{"compound": "reaction Ir(acac)(CO)2* + O* → Ir(acac)(CO)* + CO2* on Ir(211) precovered with 7.7 O per nm²", "system": "1.82 nm² cell, acac: acetylacetonate", "method": "harmonic transition-state theory on optB88-vdW//rev-vdW-DF2", "remark": "the same calculation in rev-vdW-DF2 missed its lab check on clean surfaces' barriers; an adsorbed state may be short-lived; it may split as it lands; the path may rise further; only an estimate, as no saddle converged; may be too fast, as any rise to the separated fragments isn't counted", "log₁₀(k1/s⁻¹), forward step, per site with θ = 1 for each adsorbed reactant, T = 200 °C": 3.6, "log₁₀(k1/s⁻¹), forward step, per site with θ = 1 for each adsorbed reactant, T = 300 °C": 5.2, "log₁₀(k1/s⁻¹), forward step, per site with θ = 1 for each adsorbed reactant, T = 400 °C": 6.4}
{"compound": "m-hafnium oxide", "system": "(Cu_i–Sc_Hf) defect complex, net spin 1 μB at charge -1 and 0 μB at charge -2", "method": "DD-r²SCAN", "remark": "one charge is never the lowest (negative U); such values missed their lab check", "reorganization energy in charge state -1, from the optimized geometry of charge state -2 [eV]": 1.02, "Huang–Rhys factor in charge state -1, starting from the geometry of charge state -2": 28, "ħω_eff, charge state q = -1, along the -1/-2 configuration coordinate [meV]": 30, "reorganization energy in charge state -2, from the optimized geometry of charge state -1 [eV]": 0.97, "Huang–Rhys factor in charge state -2, starting from the geometry of charge state -1": 25, "ħω_eff, charge state q = -2, along the -1/-2 configuration coordinate [meV]": 32}
{"compound": "3C-gallium phosphide", "system": "(V_P–Mg_Ga) defect complex, charge +1, spin 1/2, about C3v symmetry, nucleus: P with 4 Ga at 2.32 to 2.39 Å, 2.32 Å from the atom with the most spin, mean of 3 alike", "method": "r²SCAN on HSE06 geometries", "remark": "this charge is never the stable one; the isotropic part lacks core polarization", "isotropic component of the phosphorus-31 hyperfine tensor [MHz]": 7.39, "anisotropic part of the ³¹P hyperfine tensor, (A∥ − a_iso)/2 [MHz]": 6.77}
{"compound": "amorphous Ga-Zn-O with Ga:Zn = 2:1", "system": "Ga atom (bonded to 4 O; 3.36 Å from the defect) at an O vacancy holding two H (charge 0; as two H on metals; the missing O was bonded to 2 Ga and 1 Zn; nearest metals Ga at 2.0 Å, Zn at 2.0 Å, Ga at 2.3 Å, Ga at 3.2 Å and Ga at 3.2 Å)", "method": "LAK on r²SCAN geometries", "remark": "such values missed their lab check; a learned potential made the glass", "⁷¹Ga quadrupole coupling constant (C_Q) [MHz]": -19.6}
{"compound": "amorphous Ta2O5 with 4.7 OH per nm²", "system": "C atom (in C12H29N3Ta; bonded to 3 H and C; one of 7 alike) of the adsorbed product of the step O-H* + Ta(NtBu)(NEt2)3 → O-Ta(NtBu)(NEt2)2* + HNEt2, coverage 0.79 per nm²", "method": "HSE06 ΔSCF on r²SCAN+rVV10 geometries", "remark": "its lab check passed, but had no case like this; one small patch, and a learned potential made the glass; the surface is metastable, as it has a lower form; the product may have lower forms", "C 1s core ionization energy (relative to the vacuum level of the surface with no adsorbate, calibrated using one experimental peak) [eV]": 288.80}
{"compound": "wurtzite AlN", "space_group": "P63mc", "system": "Hf on Al's site next to Hf on Al's site, charge -1, spin 1/2, about Cs symmetry, nucleus: N with 2 Al at 1.77 to 1.83 Å and 2 Hf at 2.09 Å, 2.09 Å from the atom with the most spin", "method": "HSE", "remark": "the sign means little, as η is near 1", "¹⁴N NQCC [MHz]": -0.77, "ηQ": 0.91}
{"compound": "Si dangling-bond site (backing atoms Si, Si, O) with incorporated hydrogen in the vicinity of the interface of HfSiO4 with (001)-oriented Si", "system": "0.7 Å into the Si from interface 1, the upper (001) face of Si against HfSiO4", "method": "r²SCAN", "remark": "one site in one model; shallow levels aren't counted; a lower structure may be missing", "most stable charge state over the full Si bandgap [e]": 0.00}
{"compound": "near-interfacial In DB backed by one O and two P in the Al2O3/InP(001) heterostructure (In-terminated substrate)", "system": "0.5 Å into the InP from interface 1, the upper cation-terminated (001) face of InP against Al2O3, total charge 0, reaction: In• + HCl → In-Cl + H", "method": "RPBE", "remark": "one path at one site in one model; the released atom ends up bonded, not free; a higher saddle may be missing; not checked against measurements", "ΔETS vs. DB⁰ + HCl(g) [eV]": 1.11}
{"compound": "theta-alumina", "space_group": "C2/m, No. 12", "system": "point defect H_i, net spin 0 μB at charge +1 and 1 μB at charge 0", "method": "DD-r²SCAN + one-dimensional multiphonon theory with HSE06 coupling", "remark": "one charge is never the lowest (negative U); from an extrapolated curve; other routes probably dominate; near or past the s-wave limit, so it only shows fast capture; such values missed their lab check badly, and real capture can be far faster", "electron-capture cross section of the +1 charge state at 300 K, direct multiphonon process [cm²]": 4.7e-13}
{"compound": "gaseous ZrH(iPr)3", "system": "name: hydridotriisopropylzirconium", "method": "G0W0@ωB97X-D3(BJ)//ωB97X-D3(BJ)", "remark": "not checked against measurements", "BE of occupied level 7 (levels counted from the highest, degeneracies grouped) [eV]": 13.6, "BE of occupied level 8 (levels counted from the highest, degeneracies grouped) [eV]": 13.9, "BE of occupied level 9 (levels counted from the highest, degeneracies grouped) [eV]": 14.2, "BE of occupied level 10 (levels counted from the highest, degeneracies grouped) [eV]": 14.7, "BE of occupied level 11 (levels counted from the highest, degeneracies grouped) [eV]": 15.4, "BE of occupied level 12 (levels counted from the highest, degeneracies grouped) [eV]": 15.7}
{"compound": "Si(100) 2×1 with both atoms of every dimer bearing one Cl", "system": "etch step (*Si)2(*SiCl)SiCl + Cl(g) → (*Si)2SiCl2 + *SiCl• (Cl• breaking the Si-Si dimer bond; biaxially strained by -2%), 1.14 nm² cell", "method": "HSE06-D3(BJ)//r²SCAN+rVV10 with a ωB97M-V cluster correction", "remark": "r2SCAN+rVV10 missed its lab check on barriers; a barrierless path may exist; semilocal DFT tends to lower or remove radicals' barriers; the saddle may be that of another motion; without the halogen atom's spin-orbit coupling", "apparent activation barrier relative to the separated reactants [eV]": -0.05}
{"compound": "h-boron nitride", "system": "point defect N_B, at the measured lattice, charge +1, spin 1/2, about D3h symmetry, nucleus: B with 3 N at 1.44 to 1.46 Å, 4.35 Å from the atom with the most spin, mean of 3 alike", "method": "PBEsol on HSE06 geometries", "isotropic component of the boron-11 hyperfine interaction [MHz]": -0.95, "dipolar hyperfine coupling T of ¹¹B (A∥ = a_iso + 2T) [MHz]": 0.30, "¹¹B quadrupolar coupling constant CQ [MHz]": 3.42, "net unpaired spin inside the atomic Voronoi polyhedron [electrons]": 0.003}
{"compound": "short-circuited Pt(111)/wurtzite Al0.67Sc0.33N(0001)/Pt(111) capacitor", "system": "8 cation planes thick, ordered alloy with zigzag chains of the rarer cation, fcc Pt strained to fit the film, abrupt single-domain model, polarized from bottom to top, with one added N atom in the layer of cation plane 3 from the bottom, one per 55 Å², neutral cell, planes counted from the interface that the polarization points away from", "method": "r²SCAN+rVV10", "remark": "not checked against measurements", "energy shift of the bands in cation layer 7 upon defect formation (EF set to zero) [eV]": 0.05, "energy shift of the bands in cation layer 8 upon defect formation (EF set to zero) [eV]": 0.02}
{"compound": "a 6-atom Ta cluster on bare β-Si3N4(0001)", "system": "lowest form found, unreacted with the surface", "method": "r²SCAN+rVV10", "remark": "this method missed its lab check; an atom lies within the surface; the intact adatom is only metastable; rests on an intact structure that is metastable against reacting with the surface; the surface is metastable, as it has a lower form; the flat form isn't level", "single-atom removal energy, referenced to an isolated adatom on the surface [eV]": -1.90}
{"compound": "clean Ru(0001) surface", "system": "surface Ru atom (bonded to 9 Ru, and to Hf of the adsorbate; 0.1 Å below the adsorbate-free surface's top heavy atom) beside intact adsorbed Hf(OtBu)4, coverage 0.63 per nm²", "method": "r²SCAN+rVV10", "lower end of the Ru–Ru bond-length range [Å]": 2.54, "upper end of the Ru–Ru bond-length range [Å]": 2.86, "Ru–Hf bond length to the adsorbate [Å]": 2.59}
{"compound": "wurtzite gallium nitride", "system": "(V_Ga–Fe_Ga) defect complex, net spin 3 μB at charge +1 and 2 μB at charge 0", "method": "DD-r²SCAN", "remark": "the spin is unsure; may be a broken-symmetry spin state; such values missed their lab check", "vertical transition energy for radiative electron capture, initial charge state +1 [eV]": 2.24, "vertical optical ionization energy, electron to the conduction band, initial charge state 0 [eV]": 3.23, "vertical emission energy for recombination of a valence band hole with the defect in charge state 0 [eV]": 0.46, "vertical excitation energy from the VBM to the defect level, initial charge state +1 [eV]": 1.45}